Within HSE06, Sr3CaS3O in P4/mmm is found to have a ρ of 3.529 g cm⁻³, a ⟨dNN⟩ of 2.883 Å, a cell parameter a of 5.766 Å, a c-axis length of 5.874 Å, an O–neighbour distance averaged over the 6 closest atoms of 2.901 Å and a S–neighbour distance averaged over the 6 closest atoms of 2.901 Å.

Pt6SnPb5 in R32 (-2.25% biaxial strain in (0001), no Poisson relaxation) was studied in AM05, where its density of states within about 0.4 eV of the Fermi energy equals 0.438 states/eV per atom.